Calculated properties

formula & system & functional & remark & result \\
\hline
a-In-Zn-O (cation ratio In:Zn = 2:1) & In atom (bonded to 4 O; 3.01 Å from the defect) at an O vacancy holding one H (charge +1; as H on metal; the missing O was bonded to 2 In and 2 Zn; nearest metals Zn at 2.2 Å, Zn at 2.3 Å, In at 2.3 Å, In at 2.6 Å and In at 3.0 Å) & r2SCAN meta-GGA & such values missed their lab check, which had only other elements; a learned potential made the glass & ¹¹⁵In quadrupolar coupling constant C_Q -210 MHz; EFG asymmetry parameter η 0.62 \\
amorphous 3:1:1 indium-gallium-zinc oxide & In atom (bonded to 5 O at 2.07 to 2.18 Å), defect-free, quenched sample 5 & r2SCAN with semicore states & such values missed their lab check, which had only other elements; a learned potential made the glass & ¹¹⁵In quadrupolar coupling constant C_Q 276 MHz \\
amorphous 4:1:1 indium-gallium-zinc oxide & In atom (bonded to 5 O; 3.34 Å from the defect) at interstitial H (charge +1; as a hydroxyl; nearest metals Ga at 2.7 Å, Ga at 2.7 Å, In at 2.8 Å, In at 2.8 Å and In at 3.0 Å) & HSE06 on r2SCAN geometries & such values missed their lab check, which had only other elements; a learned potential made the glass & ¹¹⁵In quadrupolar coupling constant C_Q 293 MHz \\
a-In-Zn-O (cation ratio In:Zn = 5:1) & In atom (bonded to 6 O; 2.78 Å from the defect) at interstitial H (charge -1; as a hydroxyl; nearest metals Zn at 2.5 Å, Zn at 2.7 Å, In at 2.8 Å, In at 2.8 Å and In at 2.9 Å) & LAK on r2SCAN geometries & such values missed their lab check, which had only other elements; a learned potential made the glass; it may ionize in a larger cell; metals trap two of the electrons, and in HSE06 such forms are almost never as stable as charge +1; the sign means little, as η is near 1 & ¹¹⁵In quadrupolar coupling constant C_Q -190 MHz \\